Simulation summary

Formula  Space group  Case  Theory  Remark  Result
clean SnO2(110) (rutile)  -  reaction Sn* + 2 B(CH3)3(g) → [2 B in Sn's place, with 2 CH3 adsorbed]* + Sn(CH3)4(g) at a top Sn atom (originally bonded to 5 O), surface unit cell of 1.29 nm²  ωB97M-V//r2SCAN+rVV10  not checked against measurements; a state may be metastable; sensitive to the slab's thickness  reaction energy of the conversion -3.76 eV
COOH adsorbed on Ru(0001) precovered with 1.3 dmpd per nm²  -  1.59 nm² cell, dmpd: 2,4-dimethylpentadienyl  r2SCAN+rVV10//rev-vdW-DF2  the same calculation in rev-vdW-DF2 missed its lab check on clean surfaces; the clean surface's cell may differ in width  ΔΔE_ads vs. clean surface (positive = weaker binding) -0.07 eV
wurtzite GaN with Li on 16.7% of the cation sites and Ta on 16.7% of the cation sites  -  stress-free, one quasi-random Ga32Li8Ta8N48 cell, lowest unconstrained path found for polarization reversal in 48 formula units  r2SCAN+rVV10  -  V/N_cation at the transition state 23.92 Å³; saddle-point c/a ratio 1.595; theoretical Eg (at the transition state) 0.8 eV
Ir(CH2CHCHCH2)Cp adsorbed on Ir(111) precovered with 7.4 O per nm²  -  1.61 nm² surface supercell  RPBE//rev-vdW-DF2  the same calculation in rev-vdW-DF2 missed its lab check on clean surfaces  formation energy (against Ir(CH2CHCHCH2)Cp(g)) 0.41 eV; ΔΔE_ads vs. clean surface (positive = weaker binding) 0.07 eV
quartz (silica)  P3221, No. 154  defect pair of a S substitutional on O and a Ge substitutional on Si, charge -1, spin 1/2, about C1 symmetry, nucleus: Ge with 3 O at 1.81 to 1.84 Å and 1 S at 2.39 Å, part of the defect and with the most spin  r2SCAN on HSE06 geometries  a lower, rearranged state exists; the sign means little, as η is near 1  e²qQ/h of ⁷³Ge 37.9 MHz
InGaZnO4 (IGZO)  P2/m, No. 10  Rh substitutional on Ga, Ga and Zn ordered in rows, charge 0, spin 1, about Cs symmetry, nucleus: O with 2 Zn at 1.96 to 1.97 Å, 1 Rh at 2.02 Å and 1 Ga at 2.08 Å, 2.02 Å from the atom with the most spin  PBEsol on HSE06 geometries  -  a_iso(¹⁷O) -25.3 MHz; anisotropic ¹⁷O hyperfine coupling constant b (A∥ = a + 2b) 8.24 MHz; ¹⁷O quadrupole coupling constant -2.78 MHz; Voronoi spin population of the atom 0.211 electrons
reaction AlH3(N(CH3)3)* → AlH2(N(CH3)3)* + H* on Al-terminated Al3Ti(110) precovered with 3.6 N(CH3)2 per nm²  -  1.4 nm² surface supercell  RPBE//rev-vdW-DF2  the layer rearranges into a higher form than its reference, and a lower one may exist; it binds differently on the clean surface  change in transition-state energy from the clean surface, with both energies relative to the gas 1.65 eV
the aqueous cleavage of the Hf-O bond of Hf(OSiH3)2(OH)-OSiH3 (a cluster model of a silicate of Hf) by water  -  3 further explicit waters, in pure water, hydrolysis  ωB97M-V/C-PCM//B3LYP-D4  this method missed its lab check; the change with temperature is unreliable; the metal has fewer neighbors than in many solids, so may react far more easily than its film; the metal may hold too few waters; ωB97M-V's barriers on metals are below measured ones; forms with a further bridge, which can be much lower, were left out  log₁₀(k_TST/s⁻¹) per bond (pure H₂O, 80 °C) 1.5; log₁₀(k_TST/s⁻¹) per bond (pure H₂O, 160 °C) 3.5
HfO2 (hafnium oxide)  Pca21, No. 29  defect pair of a Ta substitutional on Hf and a Si substitutional on Hf, charge -2, spin 1/2, about C1 symmetry, nucleus: Hf with 7 O at 2.01 to 2.38 Å, 3.36 Å from the atom with the most spin  DD-PBE0 on HSE06 geometries  hardly checked against measurements for such a metal; the electron may be partly the host's own; the isotropic part lacks core polarization  isotropic component of the ¹⁷⁷Hf hyperfine tensor 7.65 MHz; dipolar ¹⁷⁷Hf hyperfine coupling constant T (A∥ = a_iso + 2T) 0.23 MHz
hydroxylated wurtzite ZnO(0001), with 5.6 bridging OH per nm²  -  surface Zn atom (bonded to 4 O, and to O of the adsorbate; 1.1 Å below the adsorbate-free surface's top heavy atom) beside the adsorbed product of the step OH* + H2O2 → OOH* + H2O, coverage 0.92 per nm²  PBEsol ΔSCF on r2SCAN+rVV10 geometries  the slab has an unscreened polarization field; the slab's own field lowers the top's lines by roughly 0.2 eV against the substrate's; the product may have lower forms  ΔEB(Zn 2p3/2) relative to the substrate line 0.19 eV
regular O site near the amorphous Al2O3/SnO(001) interface  -  3.8 Å into the amorphous Al2O3 from interface 2, total charge +1, reaction: O-H → H on another O, sought towards the channel's middle  HSE06+D3(BJ)  one path at one site in one model; an end point may not be fully relaxed; the path dips below its end; not checked against measurements  reverse barrier 1.13 eV; energy of reaction (final minus initial state) -0.20 eV
a-InGaO (In:Ga = 1:1)  -  O atom (bonded to 3 Ga; 2.91 Å from the defect) at interstitial H (charge -1; as a hydroxyl; nearest metals Ga at 2.3 Å, Ga at 2.6 Å, In at 2.6 Å, Ga at 2.7 Å and In at 2.7 Å)  LAK on r2SCAN geometries  such values missed their lab check; a learned potential made the glass; metals trap two of the electrons, and in HSE06 such forms are almost never as stable as charge +1; includes a lasting rearrangement of the glass  ¹⁷O C_Q 5.19 MHz
chlorine-passivated Ge(100)-2×1 surface with one chlorine atom on each dimer atom  -  etch step (*Ge)GeCl3 + HF(g) → *GeH + GeCl3F(g) (HF breaking the last Ge-Ge back bond; once the site has reacted with 2 Cl2), 1.28 nm² supercell  r2SCAN+rVV10  includes the strain of a crowded layer; its k-points omit Γ, so the gap may be too wide; may include the relief of strain in an etched pit  top of the slab's occupied states relative to vacuum at the end of the step, with any evolved gas removed -6.46 eV; position of the slab's lowest empty electronic level after the step and loss of any gaseous product (vacuum level set to zero) -5.02 eV
beta-silicon nitride  -  Cd substitutional on Si, charge 0, spin 1, about Cs symmetry, nucleus: Si with 4 N at 1.71 to 1.73 Å, 1.73 Å from the atom with the most spin, mean of 3 alike  DD-PBE0 on HSE06 geometries  the isotropic part lacks core polarization  ²⁹Si isotropic hyperfine coupling constant 13.7 MHz; anisotropic part b of the silicon-29 hyperfine interaction (where A∥ = a + 2b) 0.19 MHz
cubic BAs  F-43m  As on B's site next to interstitial H, charge 0, C3v symmetry, local vibrational mode: the highest of 2, mainly a stretch of As-H  DFT-r2SCAN  -  fractional contribution of the defect's hydrogen atom to the kinetic energy of the mode 0.99; angle of the mode eigenvector to a ⟨111⟩ axis at the defect's hydrogen atom 0 degrees
adsorbate-free W(110)  -  one impact of a neutral 50 eV Ar atom, polar angle of incidence 75°, impact parameters of 1.79 Å and 1.24 Å with respect to two first-layer W atoms, surface temperature 0 K, depth counted downward from the top host atom  r2SCAN molecular dynamics  one trajectory, not a mean  Ek(projectile) at t = 25.9 fs 49.85 eV; Ek(projectile) at t = 30.1 fs 49.74 eV; Ek(projectile) at t = 64 fs 46.72 eV; Ek(projectile) at t = 94 fs 48.07 eV; Ek(projectile) at t = 127.9 fs 49.25 eV; Ek(projectile) at t = 161.6 fs 49.17 eV